Calculated properties

With GGA-PBEsol, we obtain for lanthanum palladium copper oxide (La₄PdCuO₈) (space group C2/m) a density of states within about 0.4 eV of the Fermi level of 0.233 states/eV per atom.